Computed values

Compound & Case & Theory & Remark & Decadic logarithm of the rate of passage over the barrier (s⁻¹ per empty site) starting from gas at 1 Torr and 300 °C & Decadic logarithm of the rate of passage over the barrier (s⁻¹ per empty site) starting from gas at 1 Torr and 400 °C & Common logarithm of the rate coefficient in s⁻¹ for reaction from the adsorbed state at T = 100 °C & Common logarithm of the rate coefficient in s⁻¹ for reaction from the adsorbed state at T = 200 °C & Common logarithm of the rate coefficient in s⁻¹ for reaction from the adsorbed state at T = 300 °C & Common logarithm of the rate coefficient in s⁻¹ for reaction from the adsorbed state at T = 400 °C \\
\hline
low-cristobalite SiO2(101) carrying 4.9 single (Q³) SiOH groups per 100 Å² & reaction O-ZrI3* + NH3 → O-ZrI2(NH2)* + HI (co-reactant's ligand exchange; following O-H* + ZrI4 → O-ZrI3* + HI; the grafted Zr is bonded to one O and one OH of the surface), in-plane supercell area of 1.63 nm² & transition-state theory on HSE06-D3(BJ)//r²SCAN+rVV10 & r2SCAN+rVV10 missed its lab check on barriers; the products lie above the transition state & -3.0 & -2.3 & -8.8 & -4.3 & -1.3 & 0.8 \\